DFT results

## Nb-In compound Nb₂In₅ (P4/mbm, No. 127), (1 0 0) slab, d_slab = 5.0 Å
GGA-PBEsol results
near-Fermi-level density of states (DOS, window half-width ≈ 0.2 eV): 0.891 states/eV per atom